Calculated properties

At the LAK on r2SCAN geometries level, an In atom (bonded to 6 O; 3.58 Å from the defect) at interstitial H (charge -1; as H on metal; nearest metals In at 1.8 Å, In at 2.0 Å, In at 2.1 Å, Ga at 3.2 Å and In at 3.5 Å) in amorphous In-Ga-O with In:Ga = 2:1 (remark: such values missed their lab check, which had only other elements; a learned potential made the glass; usually not the lowest form at this charge) shows a quadrupole coupling constant C_Q of ¹¹⁵In of 272 MHz.

At the DFT (r2SCAN) level, an In atom (bonded to 4 O; 3.16 Å from the defect) at two interstitial H from a split H2 (charge 0; as one H on metal and a hydroxyl; the metals nearest to either H are In at 1.8 Å, Zn at 2.3 Å, Zn at 2.4 Å, In at 2.8 Å and In at 2.8 Å) in amorphous In-Zn-O with In:Zn = 5:1 (remark: such values missed their lab check, which had only other elements; a learned potential made the glass) shows a quadrupole coupling constant C_Q of ¹¹⁵In of 297 MHz and an EFG tensor asymmetry of 0.86.

At the HSE06 on r2SCAN geometries level, an In atom (bonded to 5 O; 3.66 Å from the defect) at two interstitial H from a split H2 (charge 0; as one H on metal and a hydroxyl; the metals nearest to either H are Zn at 1.6 Å, Zn at 1.7 Å, In at 2.6 Å, Zn at 2.6 Å and In at 2.6 Å) in amorphous In-Zn oxide (In:Zn = 2:1) (remark: such values missed their lab check, which had only other elements; a learned potential made the glass) shows a quadrupole coupling constant C_Q of ¹¹⁵In of -192 MHz.